Formula & Symmetry & Functional & Atomic volume [Å3/atom] \\
\hline
GaCsSe$_2$ & C2/c, monoclinic & SCAN+rVV10 & 33.4 \\
BaSiTe3 & P-1 & MS-PBEl & 40.1 \\